r2SCAN predicts that Na3Y3Se5S (Cm) has a frequency of the lowest Γ-point optical mode (negative values denote imaginary frequencies) of 86.24 cm-1, an orientationally averaged electronic relative permittivity ε_r,∞ of 5.256 and a long-wavelength index of refraction (isotropic average) of 2.293.